| formula | symmetry | system | theory | remark | result |
|---|---|---|---|---|---|
| orthorhombic LaTiTaO6 | Pna21 | (210)-oriented surface | r²SCAN | - | specific surface energy 1.0 J/m² |
| orthorhombic Nd2Rh3Al9 | Cmcm | - | PBEsol | 4f moments left out | net magnetic moment μ 0.0 μB/atom |
| rhombohedral ScIn3S6 | R3 | - | TASK | - | theoretical bandgap 2.5 eV |
| monoclinic Y5S6 | C2/m | - | r²SCAN+rVV10, from the optical spectrum | - | Drude plasma frequency 4.46 eV |